First-principles data

Formula & Theory & Remark & 0 K thermochemical limit for the reaction [eV] \\
\hline
the gas-phase dissociative electron attachment e⁻ + CFBr → CBr⁻ + F & CCSD(T)//ωB97X-D3(BJ) & not checked against measurements & 3.48 \\